DFT results

CoNi2 (space group P-3m1) was studied in PET-OMat-S (machine-learned potential), where its elastic constant C44 equals 83.12 GPa, its Poisson's ratio (Hill average) equals 0.284, its longitudinal speed of sound in a polycrystal equals 5.992 km/s, its transverse speed of sound in a polycrystal equals 3.291 km/s and its elastic Debye temperature equals 494.4 K.
calcium palladium aluminum germanide (Ca$_3$PdAl$_3$Ge$_2$) (space group P$\bar{6}$2m, No. 189) was studied in PET-OMAD-S (machine-learned potential), where its elastic constant C44 equals 66.80 GPa, its Poisson's ratio (Hill average) equals 0.194, its longitudinal speed of sound in a polycrystal equals 5.833 km/s, its transverse speed of sound in a polycrystal equals 3.593 km/s and its elastic Debye temperature equals 435.3 K.
cesium silver oxide (CsAgO) (space group I4/mmm, No. 139) was studied in hybrid DFT (HSE06), where its elastic constant C44 equals 5.82 GPa, its Poisson's ratio (Hill average) equals 0.333, its longitudinal speed of sound in a polycrystal equals 2.598 km/s, its transverse speed of sound in a polycrystal equals 1.299 km/s and its elastic Debye temperature equals 143.2 K.
Ba3Si2GeO9 (space group R-3m) was studied in rigid-ion Morse (force field), where its elastic constant C44 equals 46.92 GPa, its highest zone-centre vibration of the computed cell equals 925.1 cm⁻¹, its Poisson's ratio (Hill average) equals 0.312, its longitudinal speed of sound in a polycrystal equals 5.991 km/s, its transverse speed of sound in a polycrystal equals 3.132 km/s and its elastic Debye temperature equals 448.9 K.
Within EAM (force field), Fe$_7$PtNi$_6$ intermetallic (space group P4/mmm, No. 123) is found to have an elastic constant C44 of 100.2 GPa and a Poisson's ratio (Hill average) of 0.348.
Within EAM (force field), Au$_5$Al intermetallic (space group P$\bar{6}$2m, No. 189) is found to have an elastic constant C44 of 19.49 GPa, a Poisson's ratio (Hill average) of 0.412, a longitudinal speed of sound in a polycrystal of 3.299 km/s, a transverse speed of sound in a polycrystal of 1.273 km/s and an elastic Debye temperature of 166.9 K.
PdNi2Zn3 (space group P4/mmm) was studied in SevenNet-l3i5 (machine-learned potential), where its elastic constant C44 equals 73.12 GPa, its Poisson's ratio (Hill average) equals 0.389, its longitudinal speed of sound in a polycrystal equals 4.816 km/s, its transverse speed of sound in a polycrystal equals 2.056 km/s and its elastic Debye temperature equals 295.0 K.
Within PET-OMAD-S (machine-learned potential), Zr$_5$Rh$_4$Cu intermetallic (space group P4/mmm, No. 123) is found to have an elastic constant C44 of 38.71 GPa and a Poisson's ratio (Hill average) of 0.414.
Within PET-OMAD-S (machine-learned potential), La$_2$Ir$_6$Zn intermetallic (space group P$\bar{3}$m1, No. 164) is found to have an elastic constant C44 of 8.32 GPa, a highest zone-centre vibration of the computed cell of 199.2 cm⁻¹, a Poisson's ratio (Hill average) of 0.438, a longitudinal speed of sound in a polycrystal of 3.335 km/s, a transverse speed of sound in a polycrystal of 1.107 km/s and an elastic Debye temperature of 142.6 K.
RhAuIn4 (space group P4/mmm) was studied in SevenNet-0 (machine-learned potential), where its elastic constant C44 equals 14.78 GPa, its Poisson's ratio (Hill average) equals 0.397, its longitudinal speed of sound in a polycrystal equals 3.179 km/s, its transverse speed of sound in a polycrystal equals 1.313 km/s and its elastic Debye temperature equals 154.7 K.
Within PET-MAD-S 1.6 (machine-learned potential), Mg$_3$Hf$_3$Zr intermetallic (space group P6$_3$/m, No. 176) is found to have an elastic constant C44 of 26.73 GPa, a Poisson's ratio (Hill average) of 0.326, a longitudinal speed of sound in a polycrystal of 3.687 km/s, a transverse speed of sound in a polycrystal of 1.874 km/s and an elastic Debye temperature of 222.8 K.
Pd$_4$Ni intermetallic (space group I4/mmm, No. 139) was studied in MEAM (force field), where its elastic constant C44 equals 76.78 GPa, its Poisson's ratio (Hill average) equals 0.368, its longitudinal speed of sound in a polycrystal equals 4.825 km/s, its transverse speed of sound in a polycrystal equals 2.205 km/s and its elastic Debye temperature equals 306.5 K.
Within MACE-MPA-0 (machine-learned potential), YAu$_2$Al$_2$ intermetallic (space group I4/mmm, No. 139) is found to have an elastic constant C44 of 31.89 GPa and a Poisson's ratio (Hill average) of 0.391.
Within PET-OMat-S (machine-learned potential), CuMn2GeO6 (space group R3) is found to have an elastic constant C44 of 23.13 GPa, a highest zone-centre vibration of the computed cell of 598.1 cm⁻¹, a Poisson's ratio (Hill average) of 0.381, a longitudinal speed of sound in a polycrystal of 5.978 km/s, a transverse speed of sound in a polycrystal of 2.619 km/s and an elastic Debye temperature of 402.4 K.
Within PET-OMAD-S (machine-learned potential), RhAuCu$_2$ intermetallic (space group P4/mmm, No. 123) is found to have an elastic constant C44 of 82.33 GPa, a Poisson's ratio (Hill average) of 0.345, a longitudinal speed of sound in a polycrystal of 4.404 km/s, a transverse speed of sound in a polycrystal of 2.142 km/s and an elastic Debye temperature of 302.1 K.
Within hybrid DFT (HSE06), cesium palladium hydride (Cs$_2$PdH$_4$) (space group I4/mmm, No. 139) is found to have an elastic constant C44 of 4.78 GPa, a Poisson's ratio (Hill average) of 0.312, a longitudinal speed of sound in a polycrystal of 2.276 km/s, a transverse speed of sound in a polycrystal of 1.190 km/s and an elastic Debye temperature of 135.1 K.
molybdenum bismuth fluoride (MoBiF$_6$) (space group R$\bar{3}$, No. 148) was studied in DFT-PBEsol, where its elastic constant C44 equals 25.80 GPa, its largest spin moment on one atom equals 1.903 μB, its Poisson's ratio (Hill average) equals 0.032, its longitudinal speed of sound in a polycrystal equals 2.233 km/s, its transverse speed of sound in a polycrystal equals 1.552 km/s and its elastic Debye temperature equals 194.3 K.
Zr3TaC2N2 (space group R-3m) was studied in PET-OMAD-S (machine-learned potential), where its elastic constant C44 equals 181.8 GPa, its Poisson's ratio (Hill average) equals 0.254, its longitudinal speed of sound in a polycrystal equals 7.013 km/s, its transverse speed of sound in a polycrystal equals 4.025 km/s and its elastic Debye temperature equals 585.0 K.
Within SevenNet-l3i5 (machine-learned potential), Zr$_2$VCo$_3$ intermetallic (space group P6$_3$/mmc, No. 194) is found to have an elastic constant C44 of 24.75 GPa, a Poisson's ratio (Hill average) of 0.381, a longitudinal speed of sound in a polycrystal of 5.284 km/s, a transverse speed of sound in a polycrystal of 2.315 km/s and an elastic Debye temperature of 320.2 K.
V4Fe5Al (space group P4/mmm) was studied in PET-OMat-S (machine-learned potential), where its elastic constant C44 equals 87.45 GPa, its Poisson's ratio (Hill average) equals 0.328, its longitudinal speed of sound in a polycrystal equals 6.401 km/s, its transverse speed of sound in a polycrystal equals 3.237 km/s and its elastic Debye temperature equals 474.2 K.
strontium gold phosphide (SrAuP) (space group P$\bar{6}$m2, No. 187) was studied in PET-OMat-S (machine-learned potential), where its elastic constant C44 equals 24.15 GPa, its Poisson's ratio (Hill average) equals 0.302, its longitudinal speed of sound in a polycrystal equals 3.798 km/s, its transverse speed of sound in a polycrystal equals 2.024 km/s and its elastic Debye temperature equals 234.2 K.
Within SevenNet-l3i5 (machine-learned potential), aluminum zirconium oxide (Al$_4$Zr$_3$O$_{12}$) (space group R$\bar{3}$, No. 148) is found to have an elastic constant C44 of 107.0 GPa, a highest zone-centre vibration of the computed cell of 772.2 cm⁻¹, a Poisson's ratio (Hill average) of 0.295, a longitudinal speed of sound in a polycrystal of 8.517 km/s, a transverse speed of sound in a polycrystal of 4.594 km/s and an elastic Debye temperature of 690.7 K.
Within SevenNet-l3i5 (machine-learned potential), Fe$_3$Ni$_4$Ga intermetallic (space group I4/mmm, No. 139) is found to have an elastic constant C44 of 98.76 GPa, a Poisson's ratio (Hill average) of 0.308, a longitudinal speed of sound in a polycrystal of 5.126 km/s, a transverse speed of sound in a polycrystal of 2.701 km/s and an elastic Debye temperature of 400.1 K.
WS2O (space group P6/mmm) was studied in PET-MAD-S 1.6 (machine-learned potential), where its elastic constant C44 equals 36.51 GPa, its highest zone-centre vibration of the computed cell equals 562.4 cm⁻¹, its Poisson's ratio (Hill average) equals 0.243, its longitudinal speed of sound in a polycrystal equals 6.314 km/s, its transverse speed of sound in a polycrystal equals 3.679 km/s and its elastic Debye temperature equals 431.7 K.
Within MACE-MPA-0 (machine-learned potential), Au$_{12}$Cu$_3$Zn intermetallic (space group P4/mmm, No. 123) is found to have an elastic constant C44 of 33.41 GPa and a Poisson's ratio (Hill average) of 0.407.
As measured, MnS (Fm-3m) has a C44 of 52 GPa (NaCl structure), an ordered moment of 5 μB (α, for Mn, low temperature, neutron diffraction) and a Debye temperature of 299 K (NaCl type, 298 K, diffraction, X-ray Debye-Waller factors). alpha-MnS was studied in DFT-PBEsol, where its elastic constant C44 equals 35.08 GPa, its largest spin moment on one atom equals 3.774 μB, its Poisson's ratio (Hill average) equals 0.221, its longitudinal speed of sound in a polycrystal equals 5.295 km/s, its transverse speed of sound in a polycrystal equals 3.168 km/s and its elastic Debye temperature equals 422.8 K.
Pd$_5$Au$_2$Cu intermetallic (space group I4/mmm, No. 139) was studied in PET-MAD-S 1.6 (machine-learned potential), where its elastic constant C44 equals 65.66 GPa and its Poisson's ratio (Hill average) equals 0.370.
Within PET-OMat-S (machine-learned potential), Ni$_3$PdPt$_4$Bi$_8$ intermetallic (space group P$\bar{3}$m1, No. 164) is found to have an elastic constant C44 of 31.41 GPa, a highest zone-centre vibration of the computed cell of 201.4 cm⁻¹, an energy of mixing from NiPtBi2 and PdPtBi2 in the P-3m1 structure of 7.447 meV/atom, a Poisson's ratio (Hill average) of 0.364, a longitudinal speed of sound in a polycrystal of 3.192 km/s and a transverse speed of sound in a polycrystal of 1.477 km/s.
RuIr2Si2 (space group P-3m1) was studied in MACE-MPA-0 (machine-learned potential), where its elastic constant C44 equals 126.3 GPa, its Poisson's ratio (Hill average) equals 0.324, its longitudinal speed of sound in a polycrystal equals 5.395 km/s, its transverse speed of sound in a polycrystal equals 2.751 km/s and its elastic Debye temperature equals 377.2 K.
Within MACE-MPA-0 (machine-learned potential), Y$_3$RhAg$_2$Ga$_3$ intermetallic (space group P$\bar{6}$2m, No. 189) is found to have an elastic constant C44 of 41.36 GPa, a highest zone-centre vibration of the computed cell of 185.6 cm⁻¹, a Poisson's ratio (Hill average) of 0.324, a longitudinal speed of sound in a polycrystal of 4.113 km/s, a transverse speed of sound in a polycrystal of 2.099 km/s and an elastic Debye temperature of 253.9 K.
Hf4AuGeN2 (space group P-6m2) was studied in MACE-MPA-0 (machine-learned potential), where its elastic constant C44 equals 67.37 GPa, its Poisson's ratio (Hill average) equals 0.329, its longitudinal speed of sound in a polycrystal equals 4.100 km/s, its transverse speed of sound in a polycrystal equals 2.068 km/s and its elastic Debye temperature equals 276.5 K.
Within DFT-PBEsol, CsNa$_2$Li$_3$Bi$_2$ intermetallic (space group P3m1, No. 156) is found to have an elastic constant C44 of 1.01 GPa, a highest zone-centre vibration of the computed cell of 381.3 cm⁻¹, an energy of mixing from CsNa5Bi2 and CsLi5Bi2 in the P3m1 structure of 31.00 meV/atom and a Poisson's ratio (Hill average) of 0.353.